DFT results

DFT-r2SCAN gives an O atom (bonded to 1 In, 1 Ga and 2 Zn; 2.94 Å from the defect) at an O vacancy (charge 0; the missing O was bonded to 1 In and 3 Zn; nearest metals Zn at 1.6 Å, Zn at 1.8 Å, In at 1.9 Å, Zn at 2.5 Å and Ga at 3.3 Å) in InGaZnO4 with an amorphous structure (remark: such values missed their lab check; a learned potential made the glass) a nuclear quadrupole coupling constant C_Q of ¹⁷O of 3.20 MHz and an EFG asymmetry parameter η of 0.58.